r2SCAN meta-GGA predicts that P substituting for O (next to 1 Hf and 2 Ti) in HfTi2GeO8 (Immm) (1 in 32) has a lattice constant a of 6.018 Å, a lattice constant b of 6.438 Å, a lattice constant c of 7.012 Å, a mean distance from the doped site to its 3 nearest neighbours of 2.402 Å and a change in volume per atom of 6.071 %.
r2SCAN meta-GGA gives orthorhombic NbO$_8$Ti$_2$V (Immm) a lattice constant a of 5.969 Å, a lattice constant b of 6.541 Å and a lattice constant c of 6.582 Å.
r²SCAN+D3(BJ) gives the point defect Sb$_\text{Ti}$ (site 2 of 4) in trigonal HfS$_4$Se$_6$Ti$_4$ (P3m1) (25% Sb-doped) a lattice constant a of 3.596 Å, a lattice constant c of 29.98 Å, a mean distance from the doped site to its 6 nearest neighbours of 2.710 Å and a change in volume per atom of 4.718 %.
DFT (PBEsol) gives the point defect Lu$_\text{Ti}$ (6-fold site) in hexagonal C$_2$SiTi$_3$ (P6$_3$/mmc) (sublattice concentration 1/24) a lattice constant a of 3.061 Å, a lattice constant c of 17.65 Å, a mean distance from the doped site to its 6 nearest neighbours of 2.266 Å and a change in volume per atom of 1.578 %.
r2SCAN meta-GGA gives Ca substituting for Nb in D022 NbAl3 (I4/mmm) (1 in 9) a lattice constant a of 3.857 Å, a lattice constant c of 8.654 Å, a mean distance from the doped site to its 12 nearest neighbours of 2.902 Å and a change in volume per atom of 2.386 %.
r2SCAN meta-GGA predicts that the point defect Al$_\text{Ge}$ in orthorhombic CuGe$_2$Ni$_5$ (Pbam) (sublattice concentration 1/8) has a lattice constant a of 4.996 Å, a lattice constant b of 9.983 Å, a lattice constant c of 3.585 Å, a mean distance from the doped site to its 12 nearest neighbours of 2.509 Å and a change in volume per atom of -0.194 %.
r2SCAN meta-GGA predicts that the point defect Te$_\text{P}$ in orthorhombic AuPSr (Pmmm) (12.5% Te-doped) has a lattice constant a of 4.376 Å, a lattice constant b of 4.370 Å, a lattice constant c of 7.564 Å, a mean distance from the doped site to its 3 nearest neighbours of 2.764 Å and a change in volume per atom of 3.476 %.
DFT (PBEsol) gives tetragonal CoPd$_8$ (I4/mmm) a lattice constant a of 8.167 Å, a lattice constant c of 3.828 Å, a density of 11.84 g/cm³, a mean distance to the nearest neighbour of 2.677 Å and a mean distance from Pd to its 12 nearest neighbours of 2.721 Å.
r2SCAN meta-GGA gives lakargiite (CaO$_3$Zr) a lattice constant a of 5.770 Å, a lattice constant b of 8.013 Å and a lattice constant c of 5.579 Å. Experiment gives it a = 4.02 Å (perovskite, pseudocubic cell, on the paper's own axes).
r2SCAN meta-GGA predicts that PtCu6 (I4/mmm) has a lattice constant a of 2.727 Å and a lattice constant c of 22.71 Å.
r2SCAN meta-GGA gives the point defect Li$_\text{Cu}$ (site 1 of 2) in tetragonal AuCu$_3$ (I4/mmm) (sublattice concentration 1/24) a lattice constant a of 3.743 Å, a lattice constant c of 7.455 Å, a mean distance from the doped site to its 12 nearest neighbours of 2.654 Å and a change in volume per atom of 0.140 %.
r2SCAN meta-GGA gives Ba2Y2O5 (C2/m) a lattice constant a of 12.35 Å, a lattice constant b of 4.302 Å, a lattice constant c of 7.078 Å, a density of 5.655 g/cm³, a mean distance to the nearest neighbour of 2.348 Å and a β of the conventional cell of 123.7 °.
HSE06 hybrid DFT gives tetragonal ordered Ga$_{0.4}$Al$_{0.6}$Sb (I$\bar{4}$m2) a lattice constant a of 4.358 Å, a lattice constant c of 30.73 Å, a density of 4.717 g/cm³, a mean distance to the nearest neighbour of 2.666 Å and a shortest distance between two atoms of 2.661 Å.
r2SCAN meta-GGA gives the point defect C$_\text{B}$ in tetragonal BCr$_2$ (I4/mcm) (sublattice concentration 1/8) a lattice constant a of 5.088 Å, a lattice constant c of 4.253 Å, a mean distance from the doped site to its 10 nearest neighbours of 2.167 Å and a change in volume per atom of -0.596 %.
r2SCAN meta-GGA predicts that the point defect Li$_\text{Ge}$ in A15 GeNb$_3$ (Pm$\bar{3}$n) (12.5% Li-doped) has a lattice constant a of 5.150 Å, a mean distance from the doped site to its 12 nearest neighbours of 2.920 Å and a change in volume per atom of 0.141 %.
r2SCAN meta-GGA gives the point defect Li$_\text{Zn}$ in hexagonal LaSiZn (P6$_3$/mmc) (sublattice concentration 1/12) a lattice constant a of 4.232 Å, a lattice constant c of 17.53 Å, a mean distance from the doped site to its 3 nearest neighbours of 2.483 Å and a change in volume per atom of 0.240 %.
HSE06 hybrid DFT gives the point defect N$_\text{O}$ (site 2 of 8) in ivsite (HNa$_3$O$_8$S$_2$) (sublattice concentration 1/32) a lattice constant a of 8.728 Å, a lattice constant b of 9.671 Å, a lattice constant c of 9.348 Å, a mean distance from the doped site to its nearest neighbour of 1.047 Å and a change in volume per atom of 1.353 %.
r2SCAN meta-GGA gives the point defect Ti$_\text{Al}$ in monoclinic Al$_2$P$_4$Sr$_3$ (C2/c) (12.5% Ti-doped) a lattice constant a of 13.19 Å, a lattice constant b of 10.20 Å, a lattice constant c of 6.707 Å, a mean distance from the doped site to its 4 nearest neighbours of 2.436 Å and a change in volume per atom of 0.506 %.
HSE06 hybrid DFT predicts that FrIBrCl (R3m) has a lattice constant a of 6.707 Å and a lattice constant c of 12.87 Å.
r2SCAN meta-GGA gives the point defect Ag$_\text{Hg}$ (next to 1 Cl and 1 P) in monoclinic Cl$_2$Hg$_2$P (C2/m) (sublattice concentration 1/12) a lattice constant a of 8.707 Å, a lattice constant b of 7.978 Å, a lattice constant c of 7.716 Å, a mean distance from the doped site to its 2 nearest neighbours of 2.432 Å and a change in volume per atom of -0.638 %.
r2SCAN meta-GGA gives the point defect Li$_\text{Au}$ (site 4 of 5) in tetragonal Au$_{12}$InMg$_3$ (P4/mmm) (sublattice concentration 1/24) a lattice constant a of 4.072 Å, a lattice constant c of 16.89 Å, a mean distance from the doped site to its 12 nearest neighbours of 2.882 Å and a change in volume per atom of -0.481 %.
r2SCAN meta-GGA predicts that tetragonal AlBaMgPt$_2$ (I$\bar{4}$m2) has a lattice constant a of 4.316 Å and a lattice constant c of 11.67 Å.
r2SCAN meta-GGA gives the point defect O$_\text{N}$ (next to 3 In and 3 Sc) in monoclinic ordered Sc$_{0.5}$In$_{0.5}$N (C2/c) (sublattice concentration 1/16) a lattice constant a of 11.24 Å, a lattice constant b of 6.469 Å, a lattice constant c of 5.613 Å, a mean distance from the doped site to its 6 nearest neighbours of 2.341 Å and a change in volume per atom of 0.183 %.
DFT (PBEsol) predicts that Ge₃SSeTe (Cm, #8) has a lattice constant a of 7.048 Å, a lattice constant b of 3.957 Å, a lattice constant c of 9.614 Å, a density of 5.655 g/cm³, a mean distance to the nearest neighbour of 2.618 Å and a β of the conventional cell of 90.98 °.